First-principles data

At the r2SCAN+rVV10 level, SrB2S4 (I422, #97) shows a ρ of 2.93 g cm⁻³, an energy above the convex hull of competing phases of 8 meV atom⁻¹ and an E_coh per atom of 4.95 eV/atom.
According to r2SCAN+rVV10, CsHICl (P4/mbm, #127) has a ρ of 3.53 g cm⁻³, an energy above the convex hull of competing phases of 35 meV atom⁻¹ and an E_coh per atom of 2.67 eV/atom.
At the DFT (r2SCAN) level, InKO2 (P6_3/mmc, #194) shows a ρ of 5.34 g cm⁻³, an energy above the convex hull of competing phases of -116 meV atom⁻¹ and an E_coh per atom of 4.05 eV/atom.
According to DFT (r2SCAN), SrUON2 (Imma) has a ρ of 8.09 g cm⁻³, an energy above the convex hull of competing phases of 7 meV atom⁻¹ and an E_coh per atom of 6.05 eV/atom.